According to r²SCAN, a (010) surface slab of Ti3Ir2NiIn2Al (thickness ≈ 13 Å, indices referred to the ordered cell, Mg substituted for the outermost In) has a work function φ of 4.2 eV.
According to HSE06, MgZnSiGeP4 (I-4) has a calculated energy band gap of 2.1 eV.
At the r²SCAN level, Vac_Zn^{0} in ZnPVO5 (C2/c) (32-atom supercell) shows a calculated energy gap between occupied and unoccupied states of 0.323 eV.
According to r²SCAN, V_Cr^{0} in molybdenum chromium platinum nitride (Mo2CrPtN) (P4/mmm) (30-atom supercell) (remark: doubtful) has a density of electronic states g(E) within roughly 0.4 eV on either side of the Fermi level of 0.736 states/eV per atom, a spin polarization near the Fermi level of -2.89 %, a total magnetization of the cell of 3.976 Bohr magnetons and a highest spin magnetic moment among all atomic sites of 2.370 Bohr magnetons.
At the PET-OMAD-S (machine-learned potential) level, a neutral Mo vacancy (site 1 of 4) in Nb3Mo13 (Pm-3m) (32-atom cell, Mo-rich) shows a defect formation energy of 3.4 eV.
According to r²SCAN, intermetallic RbK2Bi(11-20) surface (P-6m2) (9.3 Å thick layer) has a nearest-neighbor distance averaged over all atoms of 3.571 angstrom, a separation of the film's two opposite outermost atomic planes of 6.871 angstrom and a shortest interatomic distance of 3.432 angstrom.
According to DD-r²SCANH, F_i^{0} in cesium scandium mercury fluoride (CsScHgF6) (P312) (27-atom supercell) has a calculated maximum gap around the Fermi energy of 4.834 eV, a calculated energy gap between occupied and unoccupied states of 4.039 eV, a total magnetization of the cell of 1 Bohr magnetons and a highest spin magnetic moment among all atomic sites of 0.621 Bohr magnetons.
At the HSE06 level, the (110) surface plane of barium gallium germanide (BaGa2Ge2) (Cmcm) (12.2 Å thick layer) shows a density of electronic states g(E) within roughly 0.2 eV on either side of the Fermi level of 0.190 states/eV per atom.
At the WC level, V_Ge^{0} in SnGeSi10 (P3m1) (48-atom supercell) shows a calculated energy gap between occupied and unoccupied states of 0.000 eV.
At the r²SCAN level, V_Cu^{0} (site 3 of 3) in titanium copper oxide (TiCu3O4) (P2/m) (32-atom supercell) shows a calculated maximum gap around the Fermi energy of 0.272 eV and a calculated energy gap between occupied and unoccupied states of 0.000 eV. In the lab, undoped TiCu3O4 (phase not stated) shows an optical gap of 2.15 eV (powder, Tauc plot with exponent 1/2, UV-Vis DRS Tauc plot).
At the r²SCAN+D4 level, Al3P2Sb(010) surface (Imm2) (12.1 Å thick layer) (remark: doubtful: it includes the strain energy of another functional's geometry) shows a surface energy of 1.1 J/m².
According to HSE12s, orthorhombic ZnSnN2(100) surface (Pna2_1) (8.8 Å thick layer) has an electron affinity (EA) of 4.7 eV.
At the PBEsol level, a neutral Ni interstitial in H6Cu3NiO6Cl2 (R-3m) (36-atom cell) (remark: doubtful: the cells may be in different spin or electronic states, so their differences needn't come from the stated change) shows a total magnetization of the cell of 5.974 Bohr magnetons.
According to LDA, wurtzite GaP(11-20) surface (P6_3mc) (3.8 Å thick layer) (remark: doubtful: it includes the strain energy of another functional's geometry) has a surface energy of 0.8 J/m². In the lab, GaP (zinc-blende, F-43m) shows a surface energy of 1.9 J/m² ((110) face).
According to PBEsol, barium bismuth telluride (Ba8Bi5Te) (I-4) has a density of electronic states g(E) within roughly 0.4 eV on either side of the Fermi level of 0.681 states/eV per atom.
According to HSE06, intermetallic SrCa2Pd2(100) surface (P4/mbm) (11.8 Å thick layer) (remark: doubtful: it includes the strain energy of another functional's geometry) has a surface energy of 0.6 J/m².
According to r²SCAN+SOC, V_Mo^{0} (site 3 of 3) in tungsten molybdenum nitride (WMo3N2) (P-4m2) (24-site supercell, all Δμ = 0 relative to the elemental phases) (remark: doubtful: it includes the strain energy of another functional's geometry) has a defect formation energy of 0.9 eV.
According to HSE06, the (010) surface plane of cesium strontium zinc selenide (Cs2SrZn2Se4) (C2/m) (8.5 Å thick layer) has a calculated minimum direct band gap of 2.224 eV.
According to PET-OMat-S (machine-learned potential), Li_Cu in MgCu2SbS4 (I-42m) (1 in every 8 substituted) has a ΔE_sub of -1.7 eV.
At the WC level, intermetallic Sr3Ca2Al5Sn (P-6m2) (remark: doubtful: it includes the strain energy of another functional's geometry) shows an enthalpy of formation of -0.4 eV atom⁻¹.
According to HSE06, intermetallic MgPt5Ag2(100) surface (I4/mmm) (5.9 Å thick layer) has a density of electronic states g(E) within roughly 0.2 eV on either side of the Fermi level of 0.489 states/eV per atom.
At the MS0 level, sodium lithium antimonide (NaLi2Sb) (Fm-3m) (remark: doubtful: it includes the strain energy of another functional's geometry) shows an enthalpy of formation of -0.6 eV atom⁻¹.
At the PBEsol level, a neutral Y vacancy (site 1 of 2) in Y3Ag2Si4 (C2/m) (27-atom cell, from the pure elements) shows a defect formation energy of 3.9 eV.
At the PET-MAD-S 1.6+D3(BJ) (machine-learned potential) level, RbAgH2Br4 (I222) shows a volume per atom of 27 Å^3/atom.